| Compound | Functional | Hole barrier from Zn2SnO4 into BaSnO3 [eV] | Electron barrier from BaSnO3 into Zn2SnO4 [eV] |
|---|---|---|---|
| orthorhombic Zn2SnO4(001) [spinel (100)]/cubic BaSnO3(110) interface, lattice match 2 | r²SCAN+rVV10 with HSE06 band edges | 0.874 | 1.11 |